Calculated properties

Compound	System	Method	Remark	Result
gaseous RhCp(CO)(NMe3)	name: carbonyl(cyclopentadienyl)(trimethylamine)rhodium	binary-encounter-Bethe (BEB) theory on G0W0 levels//ωB97X-D3(BJ)	not checked against measurements	total electron ionization cross section at 8 eV 0.689 Å²; total electron ionization cross section at 10 eV 2.25 Å²; total electron ionization cross section at 12 eV 4.13 Å²; total electron ionization cross section at 15 eV 7.63 Å²; total electron ionization cross section at 20 eV 14.8 Å²; total electron ionization cross section at 30 eV 25.3 Å²
gaseous FeCpCl(CO)2	name: dicarbonylchloro(cyclopentadienyl)iron	binary-encounter-Bethe (BEB) theory on Hartree-Fock orbitals with an ωB97M-V threshold	not checked against measurements	total electron ionization cross section at 8 eV 0.00416 Å²; total electron ionization cross section at 10 eV 0.225 Å²; total electron ionization cross section at 12 eV 1.21 Å²; total electron ionization cross section at 15 eV 3.08 Å²; total electron ionization cross section at 20 eV 6.65 Å²
gaseous Fe(chd)(CO)2	name: dicarbonyl(1,3-cyclohexadiene)iron	binary-encounter-Bethe (BEB) theory on G0W0 levels//ωB97X-D3(BJ)	not checked against measurements; a ground state's spin is unsure	total electron ionization cross section at 8 eV 0.0252 Å²; total electron ionization cross section at 10 eV 0.761 Å²; total electron ionization cross section at 12 eV 1.67 Å²; total electron ionization cross section at 15 eV 3.84 Å²; total electron ionization cross section at 20 eV 8.80 Å²; total electron ionization cross section at 30 eV 16.6 Å²
gaseous Al(EtCp)	name: (ethylcyclopentadienyl)aluminium	binary-encounter-Bethe (BEB) theory on G0W0 levels//ωB97X-D3(BJ)	not checked against measurements	total electron ionization cross section at 8 eV 0.0561 Å²; total electron ionization cross section at 10 eV 1.20 Å²; total electron ionization cross section at 12 eV 2.64 Å²; total electron ionization cross section at 15 eV 5.15 Å²; total electron ionization cross section at 20 eV 9.87 Å²; total electron ionization cross section at 30 eV 16.2 Å²